compound	case	functional	remark	result
gas-phase negative ion formation via e⁻ + AlHF → AlH + F⁻	-	B2GP-PLYP-D3(BJ)//ωB97X-D3(BJ)	not checked against measurements	thermochemical threshold at 0 K 1.95 eV
alpha-quartz O2Si	aluminum–carbon complex (Al_Si–C_Si), q = -1, point group C1	PBEsol at r2SCAN's lattice	-	d_min(C–O) at the defect 1.327 angstrom
single Hf atom on freestanding pristine monolayer 1H-MoS2	transition-state structure for through-plane migration across the sheet	r2SCAN+rVV10	-	perpendicular distance from the mid-plane of the sheet 0.12 angstrom; QTAIM charge of Hf 1.71 e; μ_Hf (Hirshfeld) 0.02 μB; total spin moment of the cell 0 μB; shortest Hf-S distance 2.37 angstrom; shortest Hf-Mo distance 2.55 angstrom
(10-10) surface of wurtzite ZnO with 3.0 HCl per nm² adsorbed on the bare surface	reaction HCl(g) → HCl(surface, split or whole), surface unit cell of 1.34 nm²	rev-vdW-DF2//r2SCAN+rVV10	not checked against measurements	mean energy of reaction for building up this coverage from zero -2.08 eV; average reaction energy from 1.5 per nm² to this coverage -2.04 eV
atomic iodine adsorbed as a layer on Co/Si-terminated CoSi(100)	1.17 nm² surface supercell	RPBE//rev-vdW-DF2	not checked against measurements	E_f per adsorbate at 6.0 nm⁻² (average, referenced to I2(g)) -0.88 eV; E_f per adsorbate at 6.8 nm⁻² (average, referenced to I2(g)) -0.71 eV; E_f per adsorbate at 8.5 nm⁻² (average, referenced to I2(g)) -0.42 eV
LaCl3 (10-10) surface	reaction La(PMe3)2* + 3 Cl* → La vacancy + LaCl3(PMe3)2(g) at a top La atom (originally bonded to 8 Cl), surface unit cell of 1.96 nm²	RPBE//r2SCAN+rVV10	not checked against measurements; a state may be metastable	desorption energy (E_des) of the etch product 0.19 eV
amorphous InGaZnO4 cooled from the melt at 270 K/ps	H atom (of a hydroxyl; nearest O at 0.972 and 2.20 Å; its O has Zn at 1.95 Å (which has 4 O), Zn at 2.11 Å (5 O), In at 2.35 Å (5 O)) at interstitial H (charge -1; as a hydroxyl; nearest metals Zn at 2.4 Å, Zn at 2.5 Å, In at 2.7 Å, In at 2.8 Å and Ga at 3.2 Å)	LAK on r2SCAN geometries	such values missed their lab check, which had only other elements; a learned potential made the glass; metals trap two of the electrons, and in HSE06 such forms are almost never as stable as charge +1	NQCC C_Q for ²H 0.279 MHz; electric field gradient asymmetry parameter 0.02
P42/nmc-phase Hf0.5Zr0.5O2 whose cation sites are 6.25% Gd and whose O sites are 1.56% vacant, the vacancies compensating the dopant	epitaxially strained to the (001) plane of the polar phase at -3% biaxial strain, in its own lowest-energy orientation, single Hf15Zr15Gd2O63 SQS	HSE06 on r2SCAN+rVV10 geometries	the same calculation in r2SCAN+rVV10 missed its lab check	energy difference from the polar Pca2_1 film, E − E_film(Pca2_1) -14.9 meV per formula unit